HfScCu (space group I4mm) by r²SCAN → density of states within about 0.2 eV of the Fermi level 1.330 states/eV per atom, mean Fermi velocity 2.284 10⁵ m/s, Drude plasma energy (mean over directions) 3.527 eV, Drude plasma energy (in the basal plane) 3.932 eV, Drude plasma energy (along c) 2.529 eV, resistivity times mean free path, ρλ (mean over directions) 10.25 10⁻¹⁶ Ω m²
ZrSi4C5 (space group #82), fixed TiSi4C5 cell by PET-OMAD-S (machine-learned potential) → lowest optical phonon at the zone centre (negative if imaginary) 219.5 cm⁻¹
ScSbS (space group #129) by rSCAN → density of states within about 0.2 eV of the Fermi level 0.389 states/eV per atom
In2Ga6Se7S (space group #156) by r2SCAN+D4 (remark: doubtful: it includes the strain energy of another functional's geometry) → formation energy -0.66 eV per atom